DFT results

We ran DFT-r2SCAN on polar o-Hf0.5Zr0.5O2 co-doped with cation-site Nb (6.25%) and anion-site N (3.12%) (zero external stress, single Hf15Zr15Nb2O62N2 SQS cell, lowest-lying free (unconstrained) switching path found, 32-f.u. cell) (remark: not checked against measurements) and found that its polarization switching barrier is 49.1 meV per formula unit.
We ran HSE06 on r²SCAN+rVV10 geometries on polar Pca2₁ Hf0.5Zr0.5O2 with cation-site fractions of 6.25% Sc and 6.25% Ta (stress-free, single Hf14Zr14Sc2Ta2O64 special quasirandom structure, collective polarization reversal through the nonpolar tetragonal intermediate) (remark: not checked against measurements) and found that its polarization switching barrier is 60.5 meV per formula unit.
We ran DFT-r2SCAN on gadolinium-doped wurtzite Ga0.75Sc0.25N (12.5% of cation sites) (zero external stress, single Ga30Sc12Gd6N48 SQS cell, lowest-lying free (unconstrained) switching path found, 48-f.u. cell) (remark: not checked against measurements) and found that its polarization switching barrier is 65.3 meV per formula unit.
We ran DFT-PBEsol on orthorhombic Pca2_1 ZrO2 with La and Y on 3.12% and 3.12% of the cation sites and compensating V_O on 1.56% of the O sites (σ = 0, one Zr30LaYO63 SQS supercell, coherent polarization reversal with polar/spacer layer exchange) (remark: not checked against measurements) and found that its polarization switching barrier is 36.9 meV per formula unit, its total energy change on polarization reversal with the dopant configuration frozen is 17.5 meV per formula unit and its c-axis spontaneous polarization, half the polarization change on switching is 48.0 μC/cm².